First-principles data

Within DFT-PBEsol, the (100) surface of Ir4Al in I4/m (9.0 Å film) is found to have a DOS within ~0.2 eV of E_F of 0.916 states/eV per atom.
The (10-10) surface of Ti3Ni3GeSi2 in P-62m (15.8 Å film) was studied in DFT-HSE06, where its DOS within ~0.2 eV of E_F equals 0.346 states/eV per atom.
Within DFT-PBEsol, a CoSn4(001) slab in #142 (17.3 Å film) (remark: doubtful) is found to have a DOS within ~0.2 eV of E_F of 0.457 states/eV per atom.
Within v2-sregTM, a Pd2Al(100) slab in #62 (10.8 Å film) is found to have a DOS within ~0.2 eV of E_F of 0.412 states/eV per atom.
Within DFT-r2SCAN, CaRh2Ge2 in P4/nmm is found to have a DOS within ~0.2 eV of E_F of 0.419 states/eV per atom.
a VIr2(001) slab in #141 (5.8 Å film) was studied in DFT-r2SCAN, where its DOS within ~0.2 eV of E_F equals 1.205 states/eV per atom, its spin polarisation near the Fermi level equals 31.50 % and its maximum site-projected spin moment equals 1.296 μ_B.
a SrMgAu(001) slab in #62 (17.8 Å film) was studied in DFT (LDA), where its DOS within ~0.2 eV of E_F equals 0.544 states/eV per atom.
Within DFT (LDA), the (110) surface of BaIr8P4 in I4/m (22.0 Å film) is found to have a DOS within ~0.2 eV of E_F of 0.409 states/eV per atom.